Calculated properties

crystal & space group & case & measured & theory & remark & result \\
\hline
hexagonal SnRhPa & #189 & - & - & r2SCAN & the magnetic order is undecided & total magnetic moment per atom 0.34 μ_B/atom \\
triclinic BeCuSi3As5 & #1 & - & - & DD-r2SCANH with spin-orbit coupling & - & DD-r²SCANH Eg(min. direct) − Eg(fundamental) 0.52 eV \\
trigonal ordered Mg0.125Zn0.875O & #156 & - & - & r2SCAN & - & incompressibility 147 GPa \\
trigonal Ca2SrH6 & #164 & - & - & HSE06+D3 & - & computed smallest direct band-gap energy Eg,dir 3.91 eV; computed electronic band gap Eg with SOC included 1.18 eV; theoretical density 2.34 g/cm3; decomposition energy ΔEd (compound minus competing phases) 55 meV per atom \\
orthorhombic AlLuGeO5 & #55 & temperature: 300 & - & r2SCAN & - & max. principal κL (300 K, BTE, r2SCAN) 8.63 W/(m K); isotropic average of the lattice thermal conductivity tensor at 300 K without isotopic disorder (phonon Boltzmann equation, r2SCAN meta-GGA) 8.05 W/(m K); 4-phonon to total scattering rate ratio for heat-carrying modes (phonon BTE, r2SCAN, 300 K) 3.8 %; phonon mean-free-path at a normalised accumulated thermal conductivity of 0.5 at 300 K (Peierls–Boltzmann equation, r²SCAN) 68.6 nm; lattice contribution to the thermal conductivity along a at 300 K (Boltzmann transport, r2SCAN functional) 6.79 W/(m K); component of the lattice thermal conductivity tensor along b at 300 K (DFT-r2SCAN, BTE) 8.63 W/(m K) \\
IrV3O8 & Pmmm & - & - & r2SCAN+U & - & shear modulus μ 116 GPa; Young's modulus E 303 GPa \\
rhombohedral Cu3YTe3 & #148 & - & Cu3YTe3 (trigonal, P-3): band gap 0.72 eV (thermal gap from conductivity) & r2SCAN & - & computed smallest direct band-gap energy Eg,dir 1.28 eV \\
trigonal AlZnSbTe & #156 & - & - & r2SCAN+rVV10 & - & computed band gap 1.49 eV \\